Calculated properties

fluorite-type CoSi2, Ir_Si defect, substituted fraction x = 1/32 by PET-MAD-S 1.6 (machine-learned potential) → substitutional energy 0.67 eV
K2Li2RhO4 (C2/m), F substituting for O (3-fold site), 1 in 16 by hybrid DFT (HSE06) (remark: doubtful: it includes the strain energy of another functional's geometry) → substitutional energy -1.88 eV
cubic Hf4Co7Si6 (Im-3m), Al_Co defect (6-fold site), substituted fraction x = 1/14 by hybrid DFT (HSE06) (remark: doubtful: it includes the strain energy of another functional's geometry) → substitutional energy 1.72 eV
hexagonal Ni3N, Pt_Ni defect, substituted fraction x = 1/18 by hybrid DFT (HSE06) (remark: doubtful: it includes the strain energy of another functional's geometry) → substitutional energy 0.77 eV
Na2Ti6O13 (C2/m), Pb substituting for Na, 1 in 4 by DFT-PBEsol (remark: doubtful) → substitutional energy 2.34 eV
trigonal HfSnTe4 (P3m1), I_Te defect (site 3 of 4), substituted fraction x = 1/16 by PET-OMat-S (machine-learned potential) (remark: doubtful: it includes the strain energy of another functional's geometry) → substitutional energy -0.15 eV
rhombohedral LaBiAl2O6 (R3), Pb_Bi defect, substituted fraction x = 1/4 by SevenNet-l3i5 (machine-learned potential) → substitutional energy 0.97 eV
β-BeO, Ru_Be defect, substituted fraction x = 1/16 by DFT-PBEsol (remark: doubtful: the cell isn't fully relaxed) → substitutional energy 9.70 eV
rhombohedral Ni2AuSn4 (R-3m), In_Au defect, substituted fraction x = 1/4 by DFT (r2SCAN) (remark: doubtful) → substitutional energy 0.54 eV
tetragonal BaCo2P4 (I4/mmm), Cu_Co defect, substituted fraction x = 1/8 by hybrid DFT (HSE06) (remark: doubtful: it includes the strain energy of another functional's geometry) → substitutional energy 0.19 eV
Sr4SnO6 (R-3c), Ga substituting for Sn, 1 in 4 by r2SCAN+rVV10 (remark: doubtful: it includes the strain energy of another functional's geometry) → substitutional energy 1.79 eV
rhombohedral CoCuF6 (R-3), Ni_Co defect, substituted fraction x = 1/4 by DFT-PBEsol (remark: doubtful) → substitutional energy 0.65 eV
tetragonal AuCu2Zn (I4/mmm), Ga_Au defect, substituted fraction x = 1/8 by hybrid DFT (HSE06) → substitutional energy 0.15 eV
rhombohedral Hf2Te3 (R-3), Se_Te defect, substituted fraction x = 1/18 by DFT-PBEsol → substitutional energy -0.70 eV
orthorhombic Sc2Si3 (Fdd2), Zr_Sc defect, substituted fraction x = 1/12 by hybrid DFT (HSE06) → substitutional energy -0.21 eV
hexagonal Ni3ZnSi2 (P6/mmm), Co_Ni defect, substituted fraction x = 1/18 by hybrid DFT (HSE06) (remark: doubtful: it includes the strain energy of another functional's geometry) → substitutional energy 0.73 eV
tetragonal SnS2 (I41/amd), Lu_Sn defect, substituted fraction x = 1/8 by hybrid DFT (HSE06) (remark: doubtful: it includes the strain energy of another functional's geometry) → substitutional energy -2.41 eV
cubic Zr2AgS4 (Fd-3m), N_S defect, substituted fraction x = 1/32 by hybrid DFT (HSE06) → substitutional energy 0.35 eV
tetragonal Sr2Pt4AlGe3 (P-4m2), Si_Ge defect (4-fold site), substituted fraction x = 1/12 by DFT (r2SCAN) → substitutional energy -0.30 eV
orthorhombic MnAl2 (Cmcm), Pb_Al defect (next to 6 Al and 6 Mn), substituted fraction x = 1/24 by hybrid DFT (HSE06) (remark: not the ground state; doubtful) → substitutional energy 1.40 eV
ThSi2-type YSi2 (I41/amd), Ga substituting for Si, 1 in 36 by SevenNet-l3i5 (machine-learned potential) → substitutional energy -0.36 eV
MgCd7Te8 (Fmm2), As substituting for Te (site 1 of 4), 1 in 24 by DFT (r2SCAN) → substitutional energy 1.66 eV
D022 NbAl3, Au_Nb defect, substituted fraction x = 1/9 by MS0 (remark: doubtful: it includes the strain energy of another functional's geometry) → substitutional energy 1.64 eV
TiTa2VC3 (R3m), N substituting for C (next to 3 Ta and 3 V), 1 in 12 by DFT-PBEsol → substitutional energy -1.29 eV